When a dilute P dopant in MnP-type palladium monogermanide is calculated with DFT-r2SCAN (remark: it replaces Ge), the E_sol at the solubility limit is 0.55 eV and the solute relaxation volume is -1.8 Å³ per solute atom. We ran DFT-r2SCAN on a dilute Pd dopant in Sc₃SnC [#221] (remark: it replaces Sn) and found that its E_sol at the solubility limit is -0.24 eV, its solute relaxation volume is -3.1 Å³ per solute atom and its binding energy E_b of the most strongly bound adjacent solute–vacancy pair is -0.32 eV. We ran DFT-r2SCAN on a dilute P dopant in Ti₃W [#225] (remark: it replaces W) and found that its E_sol at the solubility limit is 1.10 eV and its solute relaxation volume is -1.8 Å³ per solute atom. When a dilute V dopant in Pd₇Se₂ [#14] is calculated with DFT-r2SCAN (remark: it replaces Se), the E_sol at the solubility limit is 0.79 eV and the solute relaxation volume is -1.8 Å³ per solute atom.